DFT results

Calculations on monoclinic Cs2NiF5 (C2/m, #12) with PBE+U yield a mean atomic volume of 19.4 Å³/atom.

Calculations on orthorhombic LaThW2B8 (Amm2, #38) ((001)-plane biaxial strain: +1.5%) with PBEsol yield a mean atomic volume of 11.5 Å³/atom.